| formula | symmetry | case | theory | remark | result |
|---|---|---|---|---|---|
| Mo5Si3 | I4/mcm, tetragonal | chlorine on the silicon site (Cl_{Si}), Si on Wyckoff site 8h | LAK + defect scattering theory | not checked against measurements | direction-averaged residual resistivity per atomic percent in the dilute limit 27.8 μΩ cm per at.% |
| gaseous Se(NEtMe)(OH) | - | name: (ethylmethylamido)(hydroxo)selenium | ωB97M-V//ωB97X-D3(BJ) | - | selenium 4p content of the orbital containing the added electron in the relaxed negative ion 52 %; nitrogen 2p content of the orbital containing the added electron in the relaxed negative ion 20 %; oxygen 2p content of the orbital containing the added electron in the relaxed negative ion 17 %; hydrogen 1s content of the orbital containing the added electron in the relaxed negative ion 4 %; excess-electron orbital RMS radius (optimised anion) 1.9 Å |
| Si(110), with one H on each top Si atom | - | reaction SiH4 → SiH3* + H* (opening one of the surface's Si-Si bonds), 1.25 nm² cell | rev-vdW-DF2//r2SCAN+rVV10 | r2SCAN+rVV10 missed its lab check on barriers | activation energy from the adsorbed state 2.49 eV; transition-state energy relative to the separated reactants 2.34 eV |
| Nb at the Σ7 (321)[-111] symmetric tilt grain boundary in bcc Mo | - | most stable site, one solute atom per 0.93 nm² | DFT (r2SCAN) | - | shortest Nb–Mo interatomic distance involving the solute 2.75 Å; Bader charge of the niobium solute 0.73 e; Voronoi volume VV of solute Nb 18.7 Å³ |
| a-InZnO (In:Zn = 1:1) | - | In atom (bonded to 5 O; 3.63 Å from the defect) at an O vacancy holding one H (charge -1; as H on metal; the missing O was bonded to 4 In; nearest metals In at 1.9 Å, In at 2.1 Å, In at 2.3 Å, In at 2.6 Å and Zn at 3.1 Å) | DFT (r2SCAN) | not checked against measurements; a learned potential made the glass; it may ionize in a larger cell; metals trap two of the electrons, and in HSE06 such forms are almost never as stable as charge +1; without the cell's charged background, about 0.2 eV higher per unit of positive charge; with the core hole its sign may differ | In 1s XPS binding energy shift (initial-state approximation) referenced to the mean of all In sites in the defect-free film 0.15 eV; initial-state ΔBE(In 1s) vs. the same atom without the defect -0.09 eV |
| β-Si3N4 (0001) facet functionalized with NH2 at 6.0/nm² and NH at 6.0/nm² | - | C atom (in C4H8O; bonded to 2 H and 2 C; one of 2 alike) of reacted butanal (turned into C4H10NO (with NH2 from the slab, on Si)), adsorbed at a surface density of 0.67 × 10¹⁴ per cm² | HSE06 ΔSCF on r2SCAN+rVV10 geometries | not checked against measurements; other products may be lower | core-level C 1s binding-energy shift (relative to C bonded to 2 H and 2 C in gaseous butanal, 1.52 and 1.52 Å from its heavy neighbours) -1.58 eV |
| rutile TiO2 with 2 Ti replaced by Al and 1 oxygen vacancy in a supercell of 12 formula units | - | SG P1, 1 SQS cell, unstressed | DD-PBE0 on r2SCAN+rVV10 geometries | not checked against measurements | calculated band-gap energy 3.3 eV |
| amorphous SiO2 with 4.1 OH/nm² | - | band of the symmetric Si-O stretch of OH bonded to Si (mixed with the Si-O stretch of OH bonded to Si; motion of the slab's own bonds; one mode per cell), slab model with a cell area of 1.5 nm² | r2SCAN+rVV10 | one small patch, and a learned potential made the glass | average bond length for the stretching mode 1.621 Å; Cartesian harmonic force constant k coupling the two atoms along their bond 27.3 eV/Å²; proportion of the band due to the named motion 48 % |
| BuSH adsorbed on bare anatase TiO2(101) | - | molecular adsorption, coverage 0.86 nm⁻² | RPBE-D3//r2SCAN+rVV10 | not checked against measurements | adsorption energy, negative when adsorption is favourable -1.06 eV |
| gas-phase reaction Sn(OEt)4 + HF → SnF(OEt)3 + EtOH | - | - | r2SCAN-D4//PBE0-D3(BJ) | not checked against measurements; the saddle lies below the separated products; the reactants first form a complex; the barrier from the reactants' complex may be much higher | one-step activation enthalpy at 298 K relative to the separated reactants -48.4 kJ mol⁻¹ |
| a-InGaO (In:Ga = 1:2) | - | O atom (bonded to 2 In and 1 Ga at 1.81 to 2.10 Å), no defects, quench #1 | HSE06 on r2SCAN geometries | such values missed their lab check; a learned potential made the glass | ¹⁷O quadrupolar coupling constant C_Q 5.28 MHz |
| vacancy of Se beside a vacancy of Se in free-standing monolayer PdSe2 (pentagonal) | - | - | dielectric-dependent range-separated hybrid r2SCAN | - | most stable charge state for EF at midgap 0.00 e; most positive stable charge state 1 e; lower limit of the stable charge-state range -1 e |
| Si:Hf0.5Zr0.5O2 in the antipolar Pbca phase, 6.25 cation% Si | - | film constrained in plane to the (001) net of the polar phase, biaxially strained by +3%, own lowest-energy orientation, alloy modeled by one Hf15Zr15Si2O64 SQS | r2SCAN+rVV10 | - | effective coordination number of silicon 3.9; average length of bonds to Si 1.676 Å; effective coordination number of hafnium 6.6; average length of bonds to Hf 2.151 Å; effective coordination number of zirconium 6.6; average length of bonds to Zr 2.161 Å |
| hydroxylated cubic bixbyite In2O3(111) at a bridging OH coverage of 3.4 per nm² | - | band of the O-H stretch of OH bonded to two In (one mode per cell) at the reacting site before the step O-H* + SiMe3(NMe2) → O-SiMe3* + HNMe2, slab model with a cell area of 1.8 nm² | rev-vdW-DF2 | not checked against measurements | infrared intensity per cell for polarization perpendicular to the surface 12 km/mol |
| monoclinic ZrO2 | P21/c, monoclinic | fluorine on the oxygen site (F_{O}), lowest-energy configuration for each charge state | HSEsol | not checked against measurements | relaxation volume ΔV_rel of the 0 charge state 2.6 Å³ |
| rutile GeO2 | P42/mnm | Al on Ge's site, charge 0, spin 1/2, about Cs symmetry, nucleus: Ge with 6 O at 1.83 to 2.02 Å, 2.02 Å from the atom with the most spin | hybrid DFT (HSE06) | the isotropic part lacks core polarization | isotropic component of the germanium-73 hyperfine tensor 5.31 MHz; uniaxial part (A∥ − A_iso)/2 of the Ge-73 hyperfine tensor 0.18 MHz |
| CH3C(CH)(CH3)NH2* fragmentation step giving CH3C(CH)CH3* + NH2* on an Cu(111) slab | - | - | harmonic transition-state theory on RPBE//rev-vdW-DF2 | - | log10 of the rate constant of the forward reaction in s⁻¹ at 200 °C 2.4; log10 of the rate constant of the forward reaction in s⁻¹ at 300 °C 4.4; log10 of the rate constant of the forward reaction in s⁻¹ at 400 °C 5.8; log10 of the backward rate constant in site⁻¹ s⁻¹ at 300 °C and unit coverages 3.1 |
| reaction CH4* → CH3* + H* on Al-terminated θ-CuAl2(001) precovered with 8.2 CH3 per nm² | - | periodic surface cell of 1.46 square nanometres | harmonic transition-state theory on rev-vdW-DF2 | this method missed its lab check on clean surfaces' barriers; the surface itself rearranges | log10 of the rate constant of the forward reaction in s⁻¹ at 200 °C -16.0; log10 of the rate constant of the forward reaction in s⁻¹ at 300 °C -11.6; log10 of the rate constant of the forward reaction in s⁻¹ at 400 °C -8.5; log₁₀ of the reaction probability per gas-surface collision at 300 °C, without blocking by the layer -23.1 |
| non-crystalline In–Ga–Zn oxide with [In]:[Ga]:[Zn] = 2:2:1 | - | O atom (bonded to 1 In, 2 Ga and 1 Zn; 2.34 Å from the defect) at interstitial H (charge -1; as H on metal; nearest metals Ga at 1.7 Å, Zn at 1.8 Å, Zn at 2.7 Å, Ga at 3.0 Å and Ga at 3.1 Å) | HSE06 on r2SCAN geometries | such values missed their lab check; a learned potential made the glass; usually not the lowest form at this charge | ¹⁷O quadrupolar coupling constant C_Q -2.21 MHz |
| CFCO/Ru(0001) adsorption system | - | - | optB88-vdW//rev-vdW-DF2 | the same calculation in rev-vdW-DF2 missed its lab check | ΔEf [H2O(g)/CH4(g)/HF(g)/H2(g) reference] 3.11 eV |
| a-GaZnO (Ga:Zn = 1:1) | - | Zn atom (bonded to 4 O; 3.00 Å from the defect) at interstitial H (charge -1; as H on metal; nearest metals Zn at 1.7 Å, Zn at 1.9 Å, Zn at 2.3 Å, Zn at 2.8 Å and Zn at 3.0 Å) | LAK on r2SCAN geometries | such values missed their lab check; a learned potential made the glass; usually not the lowest form at this charge; includes a lasting rearrangement of the glass; the sign means little, as η is near 1 | ⁶⁷Zn quadrupolar coupling constant C_Q -21.6 MHz |
| TiCl4(ads) on TiSi2(111) (C54 phase, Si termination) with a precoverage of 8.8 Si/nm² | - | periodic surface cell of 1.36 square nanometres | optB88-vdW//rev-vdW-DF2 | the same calculation in rev-vdW-DF2 missed its lab check on clean surfaces | surface binding energy of the adsorbate, Eb (negative if bound) -0.65 eV; adsorption energy penalty vs. the clean surface (positive = weaker binding) 0.14 eV |
| dissociation of [Sn(OH)5(H2O)]⁻ into [Sn(OH)6]²⁻ and H⁺ in water | - | - | DLPNO-CCSD(T)/CBS//B3LYP-D4 plus ωB97M-V/SMD solvation with no outer waters and a literature proton hydration energy | the same calculation in ωB97M-V/SMD missed its lab check; the method's mean absolute error on like measurements is 4.4 log units | ionisation constant pKa at 25 °C 12.3 |
| BN | F-43m | Ta on B's site | DFT (r2SCAN) | the spin is unsure | N_unpaired (q = +2) 0.0; N_unpaired (q = +1) 1; N_unpaired (q = 0) 2; Ta local moment for q = +1 (PAW sphere) 0.71 μ_B; Ta local moment for q = 0 (PAW sphere) 1.36 μ_B |